DFT results

β-Hg [I4/mmm] | PBEsol | cell parameter a: 3.793 angstrom | c lattice constant: 3.323 angstrom | crystallographic density D_x: 13.94 g/cm³ | average nearest-neighbor distance: 3.155 angstrom | minimum atomic pair distance r_min: 3.155 angstrom; vs measured: a = 3.995, c = 2.825 Å (β, tetragonal, 77 K), density 14.77 g/cm³ (β, tetragonal, from X-ray lattice constants)
ordered In2S2.5Se0.5 [C2, No. 5] | r2SCAN | cell parameter a: 11.55 angstrom | lattice constant b: 6.641 angstrom | c lattice constant: 7.145 angstrom
Zr2CN [R-3m], B substituting for C, 1 in 7 | PBEsol | cell parameter a: 3.272 angstrom | c lattice constant: 16.04 angstrom | ⟨d⟩ from the doped site to its 6 NNs: 2.337 angstrom | ΔV/V (per-atom volumes): 0.813 %
CuSe2O5 [P-1] | rev-vdW-DF2 | cell parameter a: 5.089 angstrom | lattice constant b: 6.589 angstrom | c lattice constant: 7.718 angstrom
cinnabar (HgS) [P3221] | PBE+D3(BJ) | cell parameter a: 4.167 angstrom | c lattice constant: 9.518 angstrom; vs measured: a = 4.149, c = 9.495 Å (α, cinnabar)
Cs3RbF4 [Pm-3m] | r2SCAN | cell parameter a: 5.934 angstrom
CdO [Fm-3m, No. 225] | r2SCAN | cell parameter a: 4.724 angstrom | crystallographic density D_x: 8.088 g/cm³ | average nearest-neighbor distance: 2.362 angstrom | minimum atomic pair distance r_min: 2.362 angstrom; vs measured: a = 4.695 Å (cubic), density 8.15 g/cm³ (293 K, crystalline)
ordered In0.5Ga0.5N [P3m1, No. 156] | PBEsol | cell parameter a: 3.354 angstrom | c lattice constant: 11.00 angstrom